* NaNdS2 (R-3m, rhombohedral), +1% biaxial strain in the (0001) plane: PET-OMat-S+D3(BJ) (machine-learned potential) E_strained − E_unstrained 1.565 meV atom⁻¹, ⟨σ∥⟩ (tension positive) 1.059 GPa
* GaAl2PAs2 (Imm2), on the lattice of InAl2PAs2: TPSS calculated band gap 1.3 eV
* ordered PbS0.5Se0.5, two-dimensional crystal: HSE06 CBM depth below vacuum 2.7 eV
* AuBiTeSe (R3m, rhombohedral): LAK average DOS within approximately ±0.2 eV of the Fermi level 0.250 states/eV per atom, average Fermi velocity 6.854 10⁵ m/s